DFT results

Q: What does DFT-PBE give for La₂LiNiSb₄ (space group P4̄m2)?
A: The ΔH_f is -0.83 eV/atom.